Calculated properties

The Ta_{i} defect in zinc blende gallium monoarsenide (net charge: +2, number of unpaired electrons: 3) was studied in hybrid DFT (HSE06), where its distance between Ta and its 4 nearest Ga neighbours equals 2.67 Å, its stretching force constant between tantalum and each of its 4 nearest gallium atoms equals 4.9 eV/Å², its distance between Ta and its 6 nearest As neighbours equals 2.84 Å and its stretching force constant between tantalum and each of its 6 nearest arsenic atoms equals 2.6 eV/Å².